{"formula": "rhombohedral Ti2CSb(11-20) surface", "sg": "R-3m", "case": "8.0 Å thick", "xc": "HISS", "density of states N(E) averaged over approximately E_F ± 0.2 eV [states/eV per atom]": 0.351}
{"formula": "AgAl6", "sg": "R-3m", "case": "(11-20) surface, 5.7 Å film", "xc": "GGA-PBEsol", "E_vac − E_F [eV]": 4.26}
{"formula": "rhombohedral Li2YO6I", "sg": "R-3", "xc": "SG4", "remark": "doubtful", "m_h* (harmonic average over directions) [m0]": 2.718}
{"formula": "Ta2Nb2SeS11", "sg": "Pm", "xc": "r2SCAN+D3(BJ)", "average distance from Ta to its 8 nearest neighbors [Å]": 2.535, "average distance from Nb to its 8 nearest neighbors [Å]": 2.556}
{"formula": "trigonal SrCaCu2P2(11-20) surface", "sg": "P-3m1", "case": "6.0 Å thick", "xc": "N12", "remark": "doubtful: it includes the strain energy of another functional's geometry", "surface energy per unit area [J m⁻²]": 1.06}
{"formula": "orthorhombic ordered HgSe0.5Te0.5(110) surface", "sg": "Pmn2_1", "case": "4.0 Å thick", "xc": "mBEEF", "E_vac − E_CBM [eV]": 3.73}
{"formula": "tetragonal Sr2Pd4In3Ga", "sg": "P-4m2", "case": "substitutional Y impurity at the Sr site, substituted fraction x = 1/8", "xc": "SOGGA", "density of states N(E) averaged over approximately E_F ± 0.4 eV [states/eV per atom]": 0.510}
{"formula": "tetragonal Np2Ni2In(100) surface", "sg": "P4/mbm", "case": "7.0 Å thick", "xc": "GGA-PBEsol", "remark": "not the ground state", "density of states N(E) averaged over approximately E_F ± 0.2 eV [states/eV per atom]": 3.017, "DOS spin polarization near E_F [%]": 77.84, "maximum local spin moment [Bohr magnetons]": 3.513}
{"formula": "orthorhombic LaZn4(110) surface", "sg": "Cmcm", "case": "21.3 Å thick", "xc": "SevenNet-l3i5 (machine-learned potential)", "remark": "doubtful", "surface energy per unit area [J m⁻²]": 0.67}
{"formula": "orthorhombic ScGaAl(001) surface", "sg": "Pnma", "case": "7.9 Å thick", "xc": "HSE06", "computed band gap E_g [eV]": 0.00}
{"formula": "SrAu3Sn2", "sg": "C2/m", "xc": "PET-MAD-S 1.6 (machine-learned potential)", "remark": "without LO-TO splitting", "maximum zone-center phonon frequency (no LO-TO splitting) [1/cm]": 169}
{"formula": "trigonal Co5Pd(11-20) surface", "sg": "P-3m1", "case": "7.6 Å thick", "xc": "GGA-PBEsol", "computed band gap E_g [eV]": 0.00}